Simulation summary

With HSE06 hybrid DFT, we obtain for monoclinic NpYK2S4 (P2/m, monoclinic) a theoretical direct gap Eg^dir of 1.50 eV.